Within rev-vdW-DF2//r²SCAN+rVV10, the etch step (*O)3Si(OH) + HCl(g) → (*O)3SiCl + H2O(g) (HCl replacing OH) on a-SiO2 with a free-OH surface coverage of 1.4 groups/nm² (at the Si that starts bonded to O at 1.62, O at 1.64, O at 1.64 and O at 1.66 Å, whose 1.62 Å bond breaks, 1.45 nm² cell) (remark: r2SCAN+rVV10 missed its lab check on barriers; one patch of a glass that a learned potential made; one site of one small amorphous model; other bonds change too; the surface is metastable, as it has a lower form) is found to have an E(TS) − E(adsorbed reactants) of 1.22 eV and an overall activation barrier including desorption (largest uphill energy difference from any state to a later one) of 1.22 eV. Within HSE06-D3(BJ)//r²SCAN+rVV10, the reaction F* + H* → HF(g) (recombinative desorption) at the two atoms of one dimer (Ge-F and Ge-H) on otherwise chlorine-covered germanium (001)-(2×1) surface (2.56 nm² cell) (remark: r2SCAN+rVV10 missed its lab check on barriers) is found to have a ΔE‡ of 1.76 eV and a backward barrier from the adsorbed products of 0.84 eV. Within RPBE//r²SCAN+rVV10, the reaction O-H* + (O)2HfCl2* → (O)3HfCl* + HCl (later ligand exchange; following O-H* + HfCl4 → O-HfCl3* + HCl and then O-H* + O-HfCl3* → (O)2HfCl2* + HCl; the grafted Hf is bonded to two O and one OH of the surface) on hydroxylated α-Al2O3(0001), with 15.3 bridging OH per nm² (1.37 nm² cell) (remark: r2SCAN+rVV10 missed its lab check on barriers; a lower path may exist; may be largely strain; the saddle may be that of another motion) is found to have a ΔE‡ of 1.62 eV and a reverse barrier from an intermediate of 0.08 eV.